Calculated properties

compound	symmetry	case	functional	remark	result	expt.
S2 Se2 Ta1 W1	Pm, no. 6	bromine-for-selenium substitution (BrSe) (site 1 of 4), 1/8 substitution	r²SCAN+D3(BJ)	-	DOS within ~0.4 eV of E_F 0.334 states/eV per atom	-
Ni1 O6 V2	Amm2, no. 38	(010) slab, 8.0 Å thick film	DFT (PBEsol)	doubtful	γ_surf 0.36 J m⁻²	-
CrAl12	Im-3	-	hybrid DFT (HSE06)	-	DOS within ~0.4 eV of E_F 0.300 states/eV per atom	-
Au2Sn	I4/mmm	-	DFT (PBEsol)	-	formation energy -0.12 eV atom⁻¹	-
Al1 Cd1 La3 S7	P6₃, no. 173	neutral sulfur interstitial (Sᵢ), 24-atom cell, chemical potentials of the pure elements	vdW-DF-cx	doubtful: it includes the strain energy of another functional's geometry	E_f 0.82 eV	-
Ni3 Pt2	R-3m, no. 166	palladium-for-platinum substitution (PdPt), 1/14 substitution	DFT (r2SCAN)	-	DOS within ~0.4 eV of E_F 0.869 states/eV per atom; electron spin polarization in an energy window around E_F -60.50 %; net spin magnetic moment per cell 21.36 μB; largest on-site spin moment 1.022 μB	-
Mg4 Ni1 Sc5	P4/mmm, no. 123	-	SevenNet-0 (machine-learned potential)	doubtful: it relaxed to a cell whose proportions differ from the given one's by over 8%	modulus of rigidity (Hill average) 11.20 GPa; Hill-averaged Young's modulus 31.44 GPa; C11 81.90 GPa; C12 51.28 GPa; C13 55.34 GPa; C33 51.43 GPa	-
Pd1 Ti1 Zn2	F-43m, no. 216	(110) slab, 6.5 Å thick film	hybrid DFT (HSE06)	doubtful: it includes the strain energy of another functional's geometry	γ_surf 1.61 J m⁻²	-
Ca1 Sn2	-	(10-10)-oriented film, thickness ≈ 12 Å, Ga substituted for the outermost Sn	TASK	-	workfunction 3.76 eV	-
Hf2 Mo1 Pd1	P4/mmm, no. 123	(110) slab, 4.7 Å thick film	HISS	-	workfunction 4.15 eV	-
Cd3 Se2 Te3 Zn2	Cm, no. 8	-	r²SCAN+D3(BJ)-ATM	-	volume per atom 29.3 Å^3/atom	-
Pt2 S1 Se1 Sn1 Te4	Cm, no. 8	-	hybrid DFT (HSE06)	-	calculated band gap 0.00 eV	-
Ir1 Ni5 Pt4	P4/mmm, no. 123	-	DFT (r2SCAN)	-	volume per atom 13.0 Å^3/atom	-
ilmenite CdSnO₃	-	fluorine-for-oxygen substitution (FO), 1/24 substitution	DFT (r2SCAN)	-	calculated maximum gap around the Fermi energy 1.588 eV; calculated highest occupied to lowest unoccupied eigenvalue gap 0.000 eV	undoped CdSnO3 (ilmenite, R-3): band gap 3.07 eV
Ir2 Mn1 Ni6	P-1, no. 2	(001) slab, 21.6 Å thick film	DFT (r2SCAN)	not the ground state	γ_surf 2.47 J m⁻²	-
CsLiAg2Br4	I222	-	EV93	-	m_e* 0.53 m_0	-
Ga1 Pd1 Sc1	Pnma, no. 62	(001) slab, 7.5 Å thick film	r²SCAN+SOC	-	DOS within ~0.2 eV of E_F 0.717 states/eV per atom	-
Ge2 Sn1 Sr2	P4/mbm, no. 127	neutral strontium interstitial (Srᵢ), supercell size: 30 atoms	DFT (r2SCAN)	doubtful: the cell's symmetry or starting geometry may have kept it from a lower structure	DOS within ~0.4 eV of E_F 0.357 states/eV per atom	-
Au1 Ni8	I4/mmm, no. 139	palladium-for-nickel substitution (PdNi) (next to 2 Au and 10 Ni), 12.5% Pd substitution	mBEEF	-	DOS within ~0.4 eV of E_F 1.031 states/eV per atom; electron spin polarization in an energy window around E_F -72.09 %; net spin magnetic moment per cell 5.672 μB; largest on-site spin moment 0.832 μB	-
TiTaC2	P-3m1	(10-10) surface, 8.9 Å film	DFT (r2SCAN)	-	workfunction 4.15 eV	-
VSnS4	Pmn21	sheet, 1 layer	DFT (LDA)	-	DOS within ~0.2 eV of E_F 0.420 states/eV per atom; electron spin polarization in an energy window around E_F 70.96 %; largest on-site spin moment 0.968 μB	-
Au1 Ta2	Fmmm, no. 69	zirconium-for-tantalum substitution (ZrTa), 5.56% Zr substitution	HSE03	-	DOS within ~0.4 eV of E_F 0.576 states/eV per atom	-
P3 Sc4 Te1	P6₃/mmc, no. 194	-	PET-OMat-S (machine-learned potential)	-	C44 67.63 GPa; Poisson's ratio (Hill) 0.234	-
As1 O8 V1 Y2	I-4m2, no. 119	neutral yttrium monovacancy (v_Y) (site 1 of 2), supercell size: 36 atoms	PBEsol+SOC	-	net spin magnetic moment per cell 3 μB; largest on-site spin moment 0.400 μB; largest orbital moment magnitude on any atom 0.003 μB	-
Cr2 Ga1 O8 Rb1	C2/m, no. 12	-	r²SCAN+rVV10	-	calculated maximum gap around the Fermi energy 2.672 eV; calculated highest occupied to lowest unoccupied eigenvalue gap 2.672 eV	-
Ag1 Au1 Co1 Sn2	P3m1, no. 156	(11-20) slab, 8.7 Å thick film	DFT (LDA)	-	calculated band gap 0.00 eV	-
Ag1 Ba4 Li3 Pd4 Zn4	R3m, no. 160	-	r²SCAN+D3(BJ)-ATM	-	DOS within ~0.4 eV of E_F 0.492 states/eV per atom; mixing energy relative to BaPdAgZn and BaPdLiZn in the R3m structure -4.377 meV atom⁻¹	-
Ga1 Mg1 Pd5	P4/mmm, no. 123	neutral antisite palladium on the magnesium sublattice (PdMg), supercell size: 28 atoms	mBEEF	-	DOS within ~0.4 eV of E_F 0.731 states/eV per atom	-
Ga2Te5	I4/m	-	DFT (LDA)	-	m_e* 0.15 m_0	-
Te3 V2	R-3c, no. 167	neutral vanadium monovacancy (v_V), supercell size: 30 atoms	DFT (r2SCAN)	-	mean outward displacement of first-shell atoms from the defect site -0.035 Å; max. displacement of host atoms 0.094 Å	-
cubic BaSnO₃	-	hafnium-for-tin substitution (HfSn), 1/8 substitution	DFT (r2SCAN)	-	a 4.137 Å; mean dopant–neighbour distance over the 6 closest atoms 2.079 Å; change in average atomic volume 0.406 %	-
Ge8 Si7 Sn1	P3m1, no. 156	neutral oxygen at an interstitial site (Oᵢ), supercell size: 32 atoms	rev-vdW-DF2	-	calculated highest occupied to lowest unoccupied eigenvalue gap 0.190 eV	-